Simulation summary

With r²SCAN, we obtain for an AgOF(010) slab (C2/m, monoclinic) (7.2 Å thick film) (remark: doubtful: the cell's symmetry or starting geometry may have kept it from a lower structure) a work function of 5.40 eV.
With r²SCAN, we obtain for a C atom occupying a N lattice site (C_N) (next to 2 Al, 1 Ga and 3 Sc) in Sc2Ga3AlN6 (scandium gallium aluminum nitride) (C2/m, monoclinic) (substitution level 1/18) a lattice constant a of 10.07 Å, a lattice constant b of 3.072 Å, a lattice constant c of 8.516 Å, a mean distance from the doped site to its 6 nearest neighbours of 2.168 Å and a change in volume per atom of 0.835 %.
Calculations on intermetallic La4Zn2In (R-3m, rhombohedral) with r²SCAN yield a volume of 29.8 Å³/atom.
With HSE, we obtain for YCuAl2 (C2/m) a density of states within about 0.4 eV of the Fermi level of 0.418 states/eV per atom.
Calculations on Ga3SiCPN2 (Pm, monoclinic) with r²SCAN yield a hole mass (harmonic mean over directions) of 0.392 m_e, a shear modulus (Hill average) of 100.1 GPa, a Young's modulus (Hill average) of 247.9 GPa, an energy of mixing from Ga3SiCN3 and Ga3SiCP3 in the Pm structure of 153.0 meV/atom, a Poisson's ratio (Hill average) of 0.238 and a Vickers hardness (empirical estimate) of 15.12 GPa.
Calculations on an inverse Heusler CoFe2Ge(110) slab (8.0 Å thick film) with HSE yield a density of states within about 0.2 eV of the Fermi level of 0.280 states/eV per atom, a spin polarisation near the Fermi level of 18.28 % and a largest spin moment on one atom of 3.215 μB.
With GGA-PBEsol, we obtain for Fr2HCl (R-3m, rhombohedral) a mean electron effective mass of 0.43 m_e.
With r²SCAN, we obtain for a Ge atom occupying a C lattice site (Ge_C) (next to 4 Si) in WHfSi2C4 (P3m1, trigonal) (substitution level 1/16) a density of states within about 0.4 eV of the Fermi level of 0.329 states/eV per atom.
Calculations on ZrV3C4 (zirconium vanadium carbide) (R-3m, rhombohedral) with GGA-PBEsol yield a density of states within about 0.4 eV of the Fermi level of 0.472 states/eV per atom.
Calculations on a neutral O vacancy (V_O) (next to 1 Mn, 1 Sb and 1 Sn) in Sn2MnSbO8 (Cmmm, orthorhombic) (24-atom supercell, elemental reference states) with HSE (remark: doubtful: it includes the strain energy of another functional's geometry) yield a formation energy of 3.35 eV.
With HSE06+D3, we obtain for a sheet of ZrSe2 (P-6m2) (3 layers) a cleavage energy of 0.56 J/m2.
Calculations on a (010)-oriented slab of intermetallic IrRh2In3 (thickness ≈ 13 Å, indexed as {110} in the underlying cubic cell, Ga substituted for the outermost In) with GGA-PBEsol yield a computed band gap of 0.00 eV.